crystal, symmetry, case, functional, Bader charge of the H atom (defect charge +1) [e], Bader charge of the H atom (defect charge -1) [e]
ordered GeSe0.75S0.25, P-1, "H substitutional on S, alloy with an ordered atomic arrangement", r²SCAN+rVV10, -0.37, -0.38